Calculated properties

Zr₂Zn₃ (100) (space group P4/mbm), film thickness 12.9 Å
functional: r2SCAN meta-GGA
calculated band gap Eg: 0.00 eV